Simulation summary

rev-vdW-DF2 run on MoO2Br2 on the (111) surface of molybdenum (remark: this method missed its lab check on binding energies) finished: ΔG_ads (harmonic approximation, 200 °C, 10 Pa) = -5.01 eV, ΔG_ads (harmonic approximation, 300 °C, 10 Pa) = -4.72 eV, ΔG_ads (harmonic approximation, 400 °C, 10 Pa) = -4.43 eV
rev-vdW-DF2 run on CH2NH adsorbed on Co/Si-terminated CoSi2(110) (remark: this method missed its lab check on binding energies) finished: ΔG_ads (harmonic approximation, 200 °C, 10 Pa) = -0.63 eV, ΔG_ads (harmonic approximation, 300 °C, 10 Pa) = -0.37 eV, ΔG_ads (harmonic approximation, 400 °C, 10 Pa) = -0.11 eV
rev-vdW-DF2 run on SiF3N(CH3)2 on tetragonal WSi2(112) with Si termination (remark: this method missed its lab check on binding energies) finished: ΔG_ads (harmonic approximation, 200 °C, 10 Pa) = 0.57 eV, ΔG_ads (harmonic approximation, 300 °C, 10 Pa) = 0.85 eV, ΔG_ads (harmonic approximation, 400 °C, 10 Pa) = 1.12 eV
r2SCAN+rVV10//rev-vdW-DF2 run on CH3CH2CHCH2 on the (0001) surface of ruthenium (remark: the same calculation in rev-vdW-DF2 missed its lab check on binding energies) finished: ΔG_ads (harmonic approximation, 200 °C, 10 Pa) = -0.65 eV, ΔG_ads (harmonic approximation, 300 °C, 10 Pa) = -0.37 eV, ΔG_ads (harmonic approximation, 400 °C, 10 Pa) = -0.09 eV
optB88-vdW//rev-vdW-DF2 run on CH2CH2CH2CHCH ring adsorbed on Co(0001) (remark: the same calculation in rev-vdW-DF2 missed its lab check on binding energies) finished: ΔG_ads (harmonic approximation, 200 °C, 10 Pa) = 0.23 eV, ΔG_ads (harmonic approximation, 300 °C, 10 Pa) = 0.51 eV, ΔG_ads (harmonic approximation, 400 °C, 10 Pa) = 0.78 eV
RPBE//rev-vdW-DF2 run on Al(CH3)BrCl adsorbed on Al-terminated γ-TiAl(110) (remark: the same calculation in rev-vdW-DF2 missed its lab check on binding energies) finished: ΔG_ads (harmonic approximation, 200 °C, 10 Pa) = 0.37 eV, ΔG_ads (harmonic approximation, 300 °C, 10 Pa) = 0.64 eV, ΔG_ads (harmonic approximation, 400 °C, 10 Pa) = 0.91 eV
optB88-vdW//rev-vdW-DF2 run on O2 on the (111) surface of platinum (remark: the same calculation in rev-vdW-DF2 missed its lab check on binding energies) finished: ΔG_ads (harmonic approximation, 200 °C, 10 Pa) = 0.39 eV, ΔG_ads (harmonic approximation, 300 °C, 10 Pa) = 0.64 eV, ΔG_ads (harmonic approximation, 400 °C, 10 Pa) = 0.89 eV
rev-vdW-DF2 run on CH2CO adsorbed on Si-terminated MnP-type RhSi(011) (axes b < a < c) (remark: this method missed its lab check on binding energies) finished: ΔG_ads (harmonic approximation, 200 °C, 10 Pa) = -0.29 eV, ΔG_ads (harmonic approximation, 300 °C, 10 Pa) = -0.01 eV, ΔG_ads (harmonic approximation, 400 °C, 10 Pa) = 0.28 eV
rev-vdW-DF2 run on SiCl2 adsorbed on Mo/Si-terminated tetragonal MoSi2(110) (remark: this method missed its lab check on binding energies) finished: ΔG_ads (harmonic approximation, 200 °C, 10 Pa) = -1.09 eV, ΔG_ads (harmonic approximation, 300 °C, 10 Pa) = -0.84 eV, ΔG_ads (harmonic approximation, 400 °C, 10 Pa) = -0.59 eV
optB88-vdW//rev-vdW-DF2 run on CH2CHNCH2 adsorbed on Si-terminated NiSi2(111) (remark: the same calculation in rev-vdW-DF2 missed its lab check on binding energies) finished: ΔG_ads (harmonic approximation, 200 °C, 10 Pa) = -0.53 eV, ΔG_ads (harmonic approximation, 300 °C, 10 Pa) = -0.24 eV, ΔG_ads (harmonic approximation, 400 °C, 10 Pa) = 0.05 eV
rev-vdW-DF2 run on SiO adsorbed on C54-TiSi2(111) with Si termination (remark: this method missed its lab check on binding energies) finished: ΔG_ads (harmonic approximation, 200 °C, 10 Pa) = -1.04 eV, ΔG_ads (harmonic approximation, 300 °C, 10 Pa) = -0.79 eV, ΔG_ads (harmonic approximation, 400 °C, 10 Pa) = -0.54 eV
optB88-vdW//rev-vdW-DF2 run on CH3 adsorbed on Hf/N-terminated HfN(100) (remark: the same calculation in rev-vdW-DF2 missed its lab check on binding energies; the program warned about an electronic state) finished: ΔG_ads (harmonic approximation, 200 °C, 10 Pa) = -1.43 eV, ΔG_ads (harmonic approximation, 300 °C, 10 Pa) = -1.21 eV, ΔG_ads (harmonic approximation, 400 °C, 10 Pa) = -1.00 eV
r2SCAN+rVV10//rev-vdW-DF2 run on CH3C(O)CHO on the (111) surface of copper (remark: the same calculation in rev-vdW-DF2 missed its lab check on binding energies) finished: ΔG_ads (harmonic approximation, 200 °C, 10 Pa) = -0.24 eV, ΔG_ads (harmonic approximation, 300 °C, 10 Pa) = 0.05 eV, ΔG_ads (harmonic approximation, 400 °C, 10 Pa) = 0.34 eV
optB88-vdW//rev-vdW-DF2 run on cyclo[C(CH2)CHCHCHCH] adsorbed on Ir(211) (remark: the same calculation in rev-vdW-DF2 missed its lab check on binding energies) finished: ΔG_ads (harmonic approximation, 200 °C, 10 Pa) = -2.40 eV, ΔG_ads (harmonic approximation, 300 °C, 10 Pa) = -2.10 eV, ΔG_ads (harmonic approximation, 400 °C, 10 Pa) = -1.81 eV
r2SCAN+rVV10//rev-vdW-DF2 run on POF3 on the (211) surface of rhodium (remark: the same calculation in rev-vdW-DF2 missed its lab check on binding energies; some starts fell apart, so it may be short-lived; the slab's lower magnetic state isn't used) finished: ΔG_ads (harmonic approximation, 200 °C, 10 Pa) = 0.20 eV, ΔG_ads (harmonic approximation, 300 °C, 10 Pa) = 0.45 eV, ΔG_ads (harmonic approximation, 400 °C, 10 Pa) = 0.70 eV
r2SCAN+rVV10//rev-vdW-DF2 run on surface-bound CH3CH2CH3 on silicon-terminated NbSi2(10-12) (remark: the same calculation in rev-vdW-DF2 missed its lab check on binding energies) finished: ΔG_ads (harmonic approximation, 200 °C, 10 Pa) = 0.76 eV, ΔG_ads (harmonic approximation, 300 °C, 10 Pa) = 0.97 eV, ΔG_ads (harmonic approximation, 400 °C, 10 Pa) = 1.18 eV